Simulation summary

Task: estimate the LAK on r2SCAN geometries result for a Ga atom (bonded to 4 O at 1.78 to 1.90 Å) in amorphous InGaZnO₄ (defect-free quenched configuration #3) (remark: such values missed their lab check; a learned potential made the glass).
Answer: quadrupole coupling C_Q of ⁷¹Ga 16.8 MHz